At the r²SCAN + T-matrix and Boltzmann transport level, the point defect P_Si in beta-silicon nitride [P6₃/m, No. 176] (1E20 defects/cm3 of charge -3, P shifted off its lattice site (interstitial-like, adjacent vacancy), no phonon scattering by carriers, direction-averaged) (remark: this method missed its lab check on dopants that give free carriers; the defect's scattering is probably a little low; may not be converged in the phonon mesh; this method makes the pure crystal's conductivity far too high) shows a thermal resistivity increment ΔW (300 K) of 7.0 m K/kW.